DFT results

gaseous RuI2(CO)2, name: dicarbonyldiiodoruthenium / r2SCAN-D4//ωB97X-D3(BJ) (remark: not checked against measurements) / vertical ionization energy 8.31 eV / adiabatic ionization energy 8.37 eV / adiabatic electron affinity 3.00 eV
the gas-phase reaction TeH(NHtBu) → Te + tBuNH2 / transition-state theory on ωB97M-V//PBE0-D3(BJ) (remark: not checked against measurements; the products need a change of spin) / log10 of the high-pressure rate constant in s⁻¹ (200 °C) -3.3 / log10 of the high-pressure rate constant in s⁻¹ (300 °C) -0.5 / log10 of the high-pressure rate constant in s⁻¹ (400 °C) 1.6
diamond cubic Si (space group Fd-3m), Zn on Si's site next to interstitial Na, charge -1, atom: Zn with 4 Si at 2.28 to 2.45 Å and 1 Na at 2.46 Å, part of the defect / HSE06 ΔSCF on r2SCAN geometries (remark: such values missed their lab check, which had only other elements; one k-point can split like atoms by about 0.3 eV) / core-level Zn 2p binding-energy shift (relative to Zn on Si's site at charge -2) 0.53 eV
aluminium (space group Fm-3m), substitutional W dopant (W_Al) / r²SCAN / relaxation volume (216-site supercell) -2.9 Å³ / distance from the defect atom to the nearest Al atom 2.77 Å
rearranged form of hydroxylated hexagonal La2O3(0001), with OH, after adsorbing 5.0 HF per nm², reaction HF(g) → HF(surface, split or whole), 1.20 nm² cell / rev-vdW-DF2//r2SCAN+rVV10 (remark: not checked against measurements; a rebuilt layer, which a real surface needn't reach) / mean reaction energy (from zero up to this coverage) -1.91 eV / mean reaction energy (from 3.3 per nm² up to this coverage) -1.93 eV
C2H4 adsorbed on the clean Pt(111) surface, molecular adsorption, coverage 0.94 nm⁻² / r2SCAN+rVV10 / deformation energy of the surface 0.16 eV / deformation energy of the adsorbate 1.52 eV / interaction energy of the deformed adsorbate and surface -3.40 eV / nonlocal dispersion term of the adsorption energy -0.29 eV / zero-point energy change on adsorption 0.07 eV / highest harmonic wavenumber of the adsorbate 3129 cm-1
amorphous oxide with a metal composition of In:Ga:Zn = 10:1:1, O atom (bonded to 3 In and 1 Zn; 3.45 Å from the defect) at an O vacancy (charge 0; the missing O was bonded to 4 In; nearest metals In at 1.7 Å, In at 2.3 Å, In at 2.6 Å, In at 2.7 Å and Ga at 3.4 Å) / HSE06 on r2SCAN geometries (remark: such values missed their lab check; a learned potential made the glass; it may ionize in a larger cell) / quadrupole coupling C_Q of ¹⁷O 3.91 MHz
clean Mo(110), ordered monolayer of the carboxylic acid C13H26O2 (R-COOH → RCOO* + ½ H2, R = dodecyl), grafting density 4.77 molecules/nm², 1 per simulation cell / rev-vdW-DF2 (remark: this kind of calculation missed its lab check; a carboxylate has bent over, and binds through its carbon too) / monolayer thickness (from the uncoated surface's top atom to the molecules', not counting H) 14.4 Å
beta-Si3N4 (space group P63/m), O on N's site next to interstitial O, charge 0, spin 1/2, on the N site with 3 Si at a mean 1.73 Å, about Cs symmetry, nucleus: N with 3 Si at 1.74 Å, 2.63 Å from the atom with the most spin / r2SCAN on HSE06 geometries / quadrupole coupling eQVzz/h of ¹⁴N -2.60 MHz / net spin on the atom (in its Voronoi cell) 0.016 electrons
CH2CHCHCH2 adsorbed on Ir(111) / optB88-vdW//rev-vdW-DF2 (remark: the same calculation in rev-vdW-DF2 missed its lab check on binding energies) / harmonic free energy of adsorption at 10 Pa (200 °C) -0.85 eV / harmonic free energy of adsorption at 10 Pa (300 °C) -0.56 eV / harmonic free energy of adsorption at 10 Pa (400 °C) -0.27 eV
Ru(0001)-(1×1)-H with H in all fcc hollows, N atom (bonded to O, and to 3 Ru of the surface) of intact adsorbed NO, surface coverage 0.99 nm⁻² / r2SCAN on r2SCAN+rVV10 geometries (remark: a bond of the surface opens) / Bader charge of N (ground state) -0.09 e / Bader charge of N (with the core hole, counting its charge) -0.45 e / adsorbate's gain of Bader electrons with the core hole (which overstates the charge transfer) 1.09
aqueous cleavage of the Ti-N bond of Ti(OOH)(OH)2-NHTi(OH)3 (a cluster model of titanium nitride in peroxide) by HF2⁻, 3 extra explicit H2O, [etchant] = 1 M, incoming ligand coordinates to the metal first / PBE0-D3(BJ)/SMD//B3LYP-D4 (remark: this method missed its lab check; includes the metal's uptake of water; the metal may hold too few waters; forms with a further bridge, which can be much lower, were left out) / Gibbs energy of the product complex relative to the separated reactants (25 °C) -74.4 kJ/mol
one nitrogen atom incorporated on the nickel sublattice of NiSi2 at 3.8 Å below the silicon-terminated (111) face, N shifts off the site during geometry optimization / BEEF-vdW on rescaled rev-vdW-DF2 geometries (remark: the same calculation in rev-vdW-DF2 missed its lab check on pure metals; a whole plane shifted sideways, so it may depend on the slab's size) / substitution energy (N taken from gaseous NH3 minus 3/2 H2, Ni returned to ferromagnetic solid Ni) 3.09 eV
gas-phase reaction Sn(iBu)4 → SnH(iBu)3 + Me2C=CH2 / transition-state theory on PBE0-D3(BJ) (remark: not checked against measurements) / log10 of the high-pressure rate constant in s⁻¹ (200 °C) -18.4 / log10 of the high-pressure rate constant in s⁻¹ (300 °C) -12.8 / log10 of the high-pressure rate constant in s⁻¹ (400 °C) -8.9
gas-phase reaction Hf(NHtBu)(OMe)3 → Hf(NH2)(OMe)3 + Me2C=CH2 / transition-state theory on ωB97M-V//PBE0-D3(BJ) (remark: not checked against measurements) / log10 of the high-pressure rate constant in s⁻¹ (200 °C) -18.8 / log10 of the high-pressure rate constant in s⁻¹ (300 °C) -13.2 / log10 of the high-pressure rate constant in s⁻¹ (400 °C) -9.2
a single Ir adatom on bare wurtzite ZnO(10-10), unreacted with the surface / rev-vdW-DF2 (remark: the same calculation in r2SCAN+rVV10 missed its lab check; rests on an intact structure that is metastable against reacting with the surface) / binding energy against the free atom (positive if bound) 2.87 eV